When a Si atom (bonded to 3 Si at 2.32 to 2.33 Å; 2.8 Å from the defect's centre; 5.1 Å into the Si from the interface) at a Si vacancy with added 3 H (charge +1; 3.3 Å into the Si from the interface) in a stack of SiO2/Si(001) (model 3) is calculated with HSE06 (remark: one small model of the interface), the intrinsic-atomic-orbital (IAO) charge of Si (ground state) is 0.25 e.